Calculated properties

Formula; Space group; System; Functional; Average nearest-neighbor distance [Å]; min. S–1NN distance [Å]; Maximum first-shell S–neighbour separation r_max [Å]
triclinic Au1 La3 S6; P-1; -3.6% (001) biaxial strain, out-of-plane dimension fixed; HSE06; 2.554; 2.327; 2.841